Computed values

According to optB88-vdW, BaV3O8 [C2/m, monoclinic] has a DOS within ~0.4 eV of E_F of 0.299 states/eV per atom, a spin polarization ratio near the Fermi energy of 88.60 % and a highest spin moment of any atom of 0.828 Bohr magnetons.
At the r2SCAN level, MnAg6Pt2 [Immm, orthorhombic] (nonmagnetic calculation) shows a DOS within ~0.4 eV of E_F of 0.924 states/eV per atom.
At the PBEsol level, HfFe4Al8 [I4/mmm, tetragonal] shows a DOS within ~0.4 eV of E_F of 0.539 states/eV per atom, a spin polarization ratio near the Fermi energy of -17.88 %, a highest spin moment of any atom of 1.265 Bohr magnetons, an E_MAE (easy axis > 0) of -0.097 meV atom⁻¹, a MCA energy density (+ easy axis, − easy plane) of -1.137 MJ/m³ and an orbital moment m_orb of the most strongly magnetic element of 0.033 Bohr magnetons.
According to rev-vdW-DF2, ZrV2Se4Te2 [P3m1, trigonal] (ferromagnetic) has a DOS within ~0.4 eV of E_F of 0.715 states/eV per atom, a spin polarization ratio near the Fermi energy of 49.90 % and a highest spin moment of any atom of 1.269 Bohr magnetons.
According to PBEsol, Hf3NbO8 [P-4m2, tetragonal] (remark: doubtful: the average over energy may be far from the value at the Fermi level itself, and can even change the other way) has a DOS within ~0.4 eV of E_F of 0.295 states/eV per atom.
According to HISS, VPt2Al4 [R-3m, rhombohedral] (remark: not the ground state) has a DOS within ~0.4 eV of E_F of 0.276 states/eV per atom and a highest spin moment of any atom of 2.551 Bohr magnetons.
At the vdW-DF-cx level, MnIn12 [Im-3, cubic] shows a DOS within ~0.4 eV of E_F of 0.520 states/eV per atom, a spin polarization ratio near the Fermi energy of -19.14 % and a highest spin moment of any atom of 3.723 Bohr magnetons.
At the PBEsol level, KTi2PbO6 [C2/c, monoclinic] shows a DOS within ~0.4 eV of E_F of 0.203 states/eV per atom.
At the LAK level, lacunar spinel Nb4GaS8 shows a DOS within ~0.4 eV of E_F of 0.506 states/eV per atom.
At the r2SCAN level, KV2S2O [P4/mmm, tetragonal] (+1.6% (001) biaxial strain, out-of-plane dimension fixed) shows a DOS within ~0.4 eV of E_F of 0.314 states/eV per atom, a highest spin moment of any atom of 1.769 Bohr magnetons, a strain energy per atom of 7.139 meV atom⁻¹ and a half-trace of the in-plane stress tensor (compression negative) of 3.826 GPa.
According to r2SCAN, In5Te6 [C2/m] (-4.5% biaxial strain in the (010) plane) has a DOS within ~0.4 eV of E_F of 0.276 states/eV per atom, a strain energy per atom of 29.71 meV atom⁻¹ and a half-trace of the in-plane stress tensor (compression negative) of -3.660 GPa.
According to PBEsol, MgMn5Se6 [P-62m] has a DOS within ~0.4 eV of E_F of 0.536 states/eV per atom, a spin polarization ratio near the Fermi energy of -29.24 % and a highest spin moment of any atom of 4.114 Bohr magnetons.
At the HSE06 level, CaPdSi [P21/c, monoclinic] shows a DOS within ~0.4 eV of E_F of 0.300 states/eV per atom.
According to PBEsol, ScNi3Ga2 [P63/mmc, hexagonal] (uniaxial strain ∥ [0001]: -3%, transverse dimensions constant) has a DOS within ~0.4 eV of E_F of 0.494 states/eV per atom, a strain energy per atom of 8.080 meV atom⁻¹ and a uniaxial tensile stress (negative in compression) of -6.922 GPa.
According to rVV10, C6H8N2Te2 [P21/c, monoclinic] (at 4.5 GPa) has a DOS within ~0.4 eV of E_F of 0.098 states/eV per atom.
At the mBEEF level, ZrPdCuIn [F-43m, cubic] shows a DOS within ~0.4 eV of E_F of 0.408 states/eV per atom.
At the r2SCAN+D3(BJ) level, HfVSe4 [P21/m, monoclinic] (AFM, alternating (010) planes) shows a DOS within ~0.4 eV of E_F of 0.448 states/eV per atom, a spin polarization ratio near the Fermi energy of 6.99 % and a highest spin moment of any atom of 1.331 Bohr magnetons.
At the HSE06 level, TiMoWO9 [P4mm] shows a DOS within ~0.4 eV of E_F of 0.147 states/eV per atom, a spin polarization ratio near the Fermi energy of -90.62 % and a highest spin moment of any atom of 0.672 Bohr magnetons.
According to WC, L12 VPd3 (FM configuration) has a DOS within ~0.4 eV of E_F of 1.000 states/eV per atom, a spin polarization ratio near the Fermi energy of 75.56 % and a highest spin moment of any atom of 1.300 Bohr magnetons.
According to HSE06, V6Cr5Zn [Immm, orthorhombic] has a DOS within ~0.4 eV of E_F of 0.669 states/eV per atom.
According to PBEsol, Hf4Mn2Fe3Co3 [P-1] has a DOS within ~0.4 eV of E_F of 1.196 states/eV per atom, a spin polarization ratio near the Fermi energy of -4.82 % and a highest spin moment of any atom of 1.640 Bohr magnetons.
At the WC level, CoNiSi4 [Pmmn] (+1.5% biaxial strain in the (100) plane) shows a DOS within ~0.4 eV of E_F of 0.212 states/eV per atom, a strain energy per atom of 5.579 meV atom⁻¹ and a half-trace of the in-plane stress tensor (compression negative) of 4.566 GPa.
At the SG4 level, Sb3Te4 [P63/m, hexagonal] (using the Sb3Se4 cell parameters) shows a DOS within ~0.4 eV of E_F of 0.489 states/eV per atom.
According to PBEsol, Li2TaO3 [C2/c, monoclinic] has a DOS within ~0.4 eV of E_F of 0.310 states/eV per atom and an energy relative to the C2/m ordering of 16.18 meV atom⁻¹.
According to rev-vdW-DF2, Ti3VC2P2 [P3m1, trigonal] has a DOS within ~0.4 eV of E_F of 0.473 states/eV per atom.
At the HSE06 level, Fe2NiB [I-4, tetragonal] shows a DOS within ~0.4 eV of E_F of 0.326 states/eV per atom, a spin polarization ratio near the Fermi energy of -38.15 % and a highest spin moment of any atom of 3.129 Bohr magnetons.
According to LDA, BaAgNiAl5 [C2/m] (+0.75% uniaxial strain along [010]) has a DOS within ~0.4 eV of E_F of 0.326 states/eV per atom.
According to r2SCAN, Co6NiTa2Si2 [P3m1, trigonal] has a DOS within ~0.4 eV of E_F of 0.825 states/eV per atom.
At the LDA level, C4N5S3 [P-1, triclinic] (at 1.5 GPa) shows a DOS within ~0.4 eV of E_F of 0.144 states/eV per atom.
At the PBEsol level, Mn2VGa3 [P4/mmm, tetragonal] shows a DOS within ~0.4 eV of E_F of 0.560 states/eV per atom and a highest spin moment of any atom of 2.531 Bohr magnetons.
At the rev-vdW-DF2 level, niobium(IV) oxide (NbO2) [P-6m2, hexagonal] shows a DOS within ~0.4 eV of E_F of 0.613 states/eV per atom.
At the PBEsol level, SrCa3Ru2Ga2 [Cm, monoclinic] (shear strain of +2.25% between the [010] and [100] directions) shows a DOS within ~0.4 eV of E_F of 0.677 states/eV per atom, a strain energy per atom of 0.860 meV atom⁻¹ and a τ of 0.404 GPa.